First-principles data

Formula  Case  Functional  Refractive index n  Double refraction  observed
rutile titanium dioxide  structure from r2SCAN relaxation  r2SCAN with independent particles and G0W0's gap, at long wavelengths  2.47  0.189  refractive index 2.6 (rutile, single crystal, at 1000 nm), size of the birefringence 0.287 (rutile, mean value)